First-principles data

According to DFT-PBEsol, a kink in the A-type step on the (111) surface of Ir (iridium) (#225) (unreconstructed, from the vicinal (9 7 13) surface with kinks 6.8 Å apart and terraces 9.1 Å wide, for the Ir atom with 6 neighbours within 3.25 Å) has an outward displacement from the bulk position normal to the vicinal surface of -0.16 Å, an average change from bulk in the lengths of bonds to neighboring atoms of -3.4 % and a mean energy of the filled d states (EF set to zero) of -2.78 eV.

At the DFT-PBEsol level, the open step edge parallel to [11-2] between (111) terraces of Co (cobalt) (#225) (unreconstructed, one layer high, from the vicinal (132) surface with terraces 4.9 Å wide, for the Co atom with 8 neighbours within 2.94 Å) shows an outward displacement from the bulk position normal to the vicinal surface of -0.08 Å, an average change from bulk in the lengths of bonds to neighboring atoms of -1.7 %, a mean energy of the filled d states (EF set to zero) of -2.05 eV and a magnetic moment on the atom of 1.74 μB.

At the DFT-r2SCAN level, the (311) surface of Rh (rhodium) (#225) (16.0 Å slab, relaxed in the 1×1 cell, cut between atomic planes 1.15 Å apart, for the Rh atom 2.16 Å below the outermost atom) (remark: r2SCAN probably overstates the clean faces' magnetism) shows an outward displacement from the ideal bulk position of -0.02 Å, a lateral atomic relaxation from the bulk-truncated position of 0.02 Å, a Bader charge of 0.02 e and a nearest-neighbor Rh-Rh distance of 2.586 Å.

At the DFT-PBEsol level, the open step edge parallel to [11-2] between (111) terraces of Pt (platinum) (#225) (unreconstructed, one layer high, from the vicinal (465) surface with terraces 13.8 Å wide, for the Pt atom with 11 neighbours within 3.32 Å) shows an outward displacement from the bulk position normal to the vicinal surface of 0.13 Å, an average change from bulk in the lengths of bonds to neighboring atoms of 0.9 % and a mean energy of the filled d states (EF set to zero) of -3.02 eV.